{"formula": "Pb2TeO5", "sg": "C2/c", "case": "(110) surface", "xc": "r2SCAN+rVV10", "surface formation energy [J m⁻²]": 0.63}
{"formula": "(110)-oriented orthorhombic NbV3C2 surface", "sg": "#74", "xc": "DFT-r2SCAN", "surface formation energy [J m⁻²]": 2.66}
{"formula": "CuCdAlTe3", "sg": "C2221", "case": "(001) surface", "xc": "r2SCAN+rVV10", "surface formation energy [J m⁻²]": 0.53}
{"formula": "(001)-oriented tetragonal ZrNi2Al5 surface", "sg": "#139", "case": "no spin", "xc": "DFT-r2SCAN", "surface formation energy [J m⁻²]": 2.00}
{"formula": "KBa8Ag7Te8F8", "sg": "I-4m2", "case": "(100) surface", "xc": "r2SCAN+rVV10", "surface formation energy [J m⁻²]": 0.67}
{"formula": "Ti2Ni3Ge", "sg": "P63/mmc", "case": "(10-11) surface", "xc": "DFT-r2SCAN", "surface formation energy [J m⁻²]": 2.12}
{"formula": "Hf4C3N", "sg": "R-3m", "case": "(01-18) surface", "xc": "r2SCAN+rVV10", "surface formation energy [J m⁻²]": 2.10}
{"formula": "In3VO6", "sg": "Ia-3", "case": "(111) surface", "xc": "DFT-r2SCAN", "surface formation energy [J m⁻²]": 1.02}